DFT results

A Zn atom (bonded to 3 O and 1 H; to 4 O without the defect; 1.79 Å from the defect) at interstitial H (charge -1; as H on metal; nearest metals Ga at 1.7 Å, Zn at 1.8 Å, Ga at 2.9 Å, Zn at 2.9 Å and Ga at 3.2 Å) in non-crystalline InGaZnO4 was studied in LAK on r2SCAN geometries (remark: such values missed their lab check; a learned potential made the glass; usually not the lowest form at this charge), where its ⁶⁷Zn quadrupole coupling C_Q (eQV_zz/h) equals 24.8 MHz.